{"formula": "rhombohedral Se2 Zr1", "sg": "#160", "xc": "GFN1-xTB (tight binding)", "remark": "doubtful: it relaxed to a cell whose proportions differ from the given one's by over 8%", "mean density of states in a window of roughly ±0.4 eV centred on E_F [states/eV per atom]": 1.007, "Hill shear modulus [GPa]": 10.31, "VRH-averaged elastic modulus E [GPa]": 28.78, "elastic tensor component C11 [GPa]": 102.8, "elastic tensor component C12 [GPa]": 44.50, "elastic tensor component C13 [GPa]": 17.86}
{"formula": "CoNi3Se2S2", "sg": "Cmm2", "case": "1 + 1 superlattice", "xc": "MGGAC", "mean density of states in a window of roughly ±0.4 eV centred on E_F [states/eV per atom]": 0.627, "spin polarization around the Fermi energy [%]": 35.16, "largest on-site spin moment [Bohr magnetons]": 1.753}
{"formula": "tetragonal Si1 Zr2", "sg": "#140", "xc": "LDA", "mean density of states in a window of roughly ±0.4 eV centred on E_F [states/eV per atom]": 0.623}
{"formula": "tetragonal Mn1 P1 Ta4", "sg": "#124", "xc": "r²SCAN", "mean density of states in a window of roughly ±0.4 eV centred on E_F [states/eV per atom]": 0.866}
{"formula": "hexagonal Ga1 Pt2 V1", "sg": "#194", "xc": "WC", "mean density of states in a window of roughly ±0.4 eV centred on E_F [states/eV per atom]": 1.019, "spin polarization around the Fermi energy [%]": 37.45, "largest on-site spin moment [Bohr magnetons]": 0.444}
{"formula": "orthorhombic Co1 Ir1 Mo2 Rh2 Ta2", "sg": "#47", "case": "superlattice period 1 + 1", "xc": "GGA-PBEsol", "mean density of states in a window of roughly ±0.4 eV centred on E_F [states/eV per atom]": 0.825, "Hill shear modulus [GPa]": 118.7, "VRH-averaged elastic modulus E [GPa]": 312.2, "ν_H": 0.316, "polycrystalline longitudinal sound velocity [km s⁻¹]": 5.510, "isotropic aggregate V_S [km s⁻¹]": 2.859}
{"formula": "tetragonal Fe4 Nb1 Pt2 Ta1", "sg": "#123", "case": "superlattice period 1 + 1", "xc": "WC", "mean density of states in a window of roughly ±0.4 eV centred on E_F [states/eV per atom]": 0.894, "spin polarization around the Fermi energy [%]": -46.35, "largest on-site spin moment [Bohr magnetons]": 1.606}
{"formula": "rhombohedral Ni3 Sr1", "sg": "#166", "xc": "WC", "mean density of states in a window of roughly ±0.4 eV centred on E_F [states/eV per atom]": 1.226}